[r²SCAN+rVV10] slab of Pca2_1 Hf0.5Zr0.5O2(111) in contact on both sides with the (111) surface of short-circuited iridium electrodes, 4 cation planes thick, ordered alloy, fcc Ir strained to fit the film, abrupt single-domain model, polarization counted from cubic fluorite, at the interface that the polarization points toward (remark: not checked against measurements): areal density of contacts between oxygen in the film and iridium in the electrode = 6.6 per nm², minimum distance between O in the film and Ir in the electrode = 2.03 Å, ⟨d⟩ of O(film)–Ir(electrode) contacts = 2.09 Å, areal density of contacts between zirconium in the film and iridium in the electrode = 15.5 per nm², minimum distance between Zr in the film and Ir in the electrode = 2.88 Å, ⟨d⟩ of Zr(film)–Ir(electrode) contacts = 3.31 Å